{"formula": "[Fe(C2H8N2)3]³⁺ in aqueous solution", "case": "octahedral, doublet, ligand bound by 6 amine N; ligand, in any protonation state: ethylenediamine", "xc": "B3LYP-D4/C-PCM with no outer waters", "bond length from Fe to the ligand's amine N [Å]": 2.013}